With PBEsol on HSE06 geometries, we obtain for Ga on Mg's site next to N on O's site in MgO in Fm-3m (charge +1, spin 1/2, about C2v symmetry, nucleus: Mg with 5 O at 2.04 to 2.13 Å and 1 N at 2.17 Å, 2.17 Å from the atom with the most spin, mean of 4 alike) a net spin on the atom (in its Voronoi cell) of 0.012 electrons.
With LAK with a full core hole on r2SCAN geometries, we obtain for an O atom (of a hydroxyl; neighbours In at 2.20 Å (which has 6 O), In at 2.24 Å (5 O), In at 2.26 Å (5 O); H at 0.980 Å; 0.98 Å from the defect) at interstitial H (charge +1; as a hydroxyl; nearest metals Zn at 2.5 Å, Ga at 2.6 Å, In at 2.6 Å, In at 2.7 Å and In at 2.7 Å) in amorphous 2:3:1 indium-gallium-zinc oxide (broadening of 1 eV, energy axis shifted so the ZnO peak matches experiment) (remark: not checked against measurements; a learned potential made the glass) a peak cross-section of the O K-edge absorption (1st of 2 peaks) of 1.08 Mb and a peak cross-section of the O K-edge absorption (2nd of 2 peaks) of 1.31 Mb.
With r2SCAN-D4//ωB97X-D3(BJ), we obtain for the gas-phase dissociative electron attachment e⁻ + ZrH(iPr)3 → ZrH(iPr)2⁻ (rearranged) + iPr (remark: not checked against measurements; a ground state's spin is unsure) a thermochemical threshold energy at 0 K of 2.27 eV.
With DFT (r2SCAN), we obtain for an O atom (bonded to 1 In, 1 Ga and 2 Zn; 3.32 Å from the defect) at an O vacancy holding one H (charge +1; as H on metal; the missing O was bonded to 1 In and 2 Zn; nearest metals Zn at 1.9 Å, Zn at 2.0 Å, In at 2.1 Å, In at 3.3 Å and Ga at 3.4 Å) in amorphous 3:1:2 indium-gallium-zinc oxide (remark: not checked against measurements; a learned potential made the glass; without the cell's charged background, about 0.2 eV higher per unit of positive charge; with the core hole its sign may differ) an initial-state O 1s binding-energy shift (relative to its element's mean in the defect-free film) of 0.57 eV and an initial-state O 1s binding-energy shift (relative to the same atom without the defect) of 0.14 eV.
With ωB97X-D3(BJ), we obtain for the gas-phase ligand exchange Al(CH3CH(CH3)O)(CH3)2 + GeH4 → AlH(CH3CH(CH3)O)(CH3) + GeH3CH3 a reaction entropy at 298 K and 1 bar of -1.6 J/(mol K) and a zero-point contribution to the reaction enthalpy of 2.7 kJ/mol.
Calculations on a N_{O}-N_{O} pair in hexagonal lanthanum oxide (charge -1, spin 1/2, on the O site with 6 La at a mean 2.73 Å and the O site with 4 La at a mean 2.39 Å, about Cs symmetry, nucleus: La with 2 N at 2.34 to 2.78 Å and 5 O at 2.37 to 2.83 Å, 2.78 Å from the atom with the most spin, mean of 2 alike) with hybrid DFT (HSE06) (remark: this charge is never the stable one; the isotropic part lacks core polarization) yield a principal ¹³⁹La hyperfine value (smallest in size) of -12.0 MHz, a principal ¹³⁹La hyperfine value (middle in size) of -13.8 MHz and a principal ¹³⁹La hyperfine value (largest in size) of 15.6 MHz.
With r2SCAN+rVV10//rev-vdW-DF2, we obtain for the reaction PtO(Cp)* → Pt(Cp)* + O* on Pt(111) (remark: this method puts whole depositions too far uphill; an adsorbate's ring lies on the surface, and has nearly left its metal) a reaction energy (each species adsorbed separately) of -0.26 eV.
With r2SCAN molecular dynamics, we obtain for one impact of a neutral 25 eV Ar atom on amorphous SiO₂ functionalized with 2.1 trimethylsilyloxy and 2.1 OH groups per nm² (along the normal, aimed 0.1 Å from the highest Si atom, closest distance of the line 1.55 Å to H 1.8 Å above the top and 1.67 Å to H 1.9 Å above the top, with the slab at 0 K, depths taken from the host's highest atom, positive beneath, negative above) (remark: the total energy wasn't well conserved; one trajectory, not a mean; a learned potential made the glass) a kinetic energy of the projectile (at 1.2 fs) of 25.00 eV, a kinetic energy of the projectile (at 7.1 fs) of 24.86 eV, a kinetic energy of the projectile (at 13 fs) of 23.97 eV, a kinetic energy of the projectile (at 19 fs) of 21.21 eV, a kinetic energy of the projectile (at 26.7 fs) of 13.00 eV and a kinetic energy of the projectile (at 31.1 fs) of 5.13 eV.
With LAK on r2SCAN geometries, we obtain for an O atom (bonded to 2 Ga and 1 Zn; 3.85 Å from the defect) at interstitial H (charge +1; as a hydroxyl; nearest metals Ga at 2.4 Å, In at 2.6 Å, Zn at 2.7 Å, Ga at 2.9 Å and Zn at 3.4 Å) in amorphous InGaZnO₄ with a low mass density of 5.24 g cm⁻³ (remark: such values missed their lab check; a learned potential made the glass) a quadrupole coupling C_Q of ¹⁷O of 5.06 MHz.
Calculations on a v_{O}-W_{Hf} pair in baddeleyite-type hafnium oxide (charge +1, spin 1/2, on the O site with 4 Hf at a mean 2.20 Å, about C1 symmetry, nucleus: Hf with 7 O at 2.03 to 2.25 Å, 3.34 Å from the atom with the most spin) with PBEsol on HSE06 geometries (remark: hardly checked against measurements for such a metal; the isotropic part lacks core polarization) yield an isotropic ¹⁷⁷Hf hyperfine coupling a of 10.8 MHz and an axial ¹⁷⁷Hf hyperfine coupling b (A∥ = a + 2b) of 0.50 MHz.
With r2SCAN+rVV10 on r2SCAN geometries, we obtain for the recoil ejection of F from the surface of initially bare TiN(100) surface with N replaced by 3 F (2.8 per nm²) (F recoil perpendicular to and away from the surface, site 2.13 Å below the outermost atom, 4 F–Ti surface bonds, cell area 0.71 nm², 0 K) (remark: not checked against measurements) a frozen-atom removal energy (to take neutral F far away with every atom frozen) of 6.28 eV.
Calculations on Co_{Mo} in 2H-molybdenum disulfide with DD-RSH-CAM (remark: less sure for a partly filled d or f shell; this method missed its lab check) yield a transition level below conduction band (-1/-2) of 0.49 eV.
Calculations on Re_{Ti} in tetragonal strontium titanate in I4/mcm, tetragonal (total magnetic moment 0 μB for q = +3 and 1 μB for q = +2) with HISS (remark: depends on the cell's size; may include a distortion of the host itself) yield a mass-weighted displacement ΔQ between the charge states (+3/+2) of 1.63 amu^½ Å and a largest displacement of an atom between the charge states (+3/+2) of 0.09 Å.
Calculations on a La_{Zr}-C_{O} pair in monoclinic zirconia (charge -1, at a 4-fold site of O, C1 symmetry, local vibrational mode: the only one, an asymmetric Zr-C-Zr stretch) with DFT (r2SCAN) yield a share of the mode's kinetic energy (on the defect's C) of 0.81 and a share of the mode's kinetic energy (on a Zr 2.10 Å from the defect's C) of 0.02.
Calculations on GaN with dual cation substitution by Ca (8.33%) and Ti (8.33%) in the layered-hexagonal (h-BN-type) phase, layers held planar (ε_xx = ε_yy = -2% referred to the wurtzite phase's (0001) plane, one SQS realization, Ga₄₀Ca₄Ti₄N₄₈) with r2SCAN+rVV10 (remark: not checked against measurements) yield an energy relative to the wurtzite film of 568.6 meV per formula unit.
With HSE06+D3(BJ), we obtain for W_Hf near the a-HfO₂/monolayer WS₂ interface (a-HfO₂ side, 2.8 Å from interface 1, site with 6 O nearest neighbors) (remark: one site in one model) a net spin moment (charge state 0) of 0.00 μB, a length of the W atom's shortest bond, to O (charge state 0) of 1.775 Å and an intrinsic atomic orbital (IAO) charge of the W atom (charge state 0) of 1.54 e.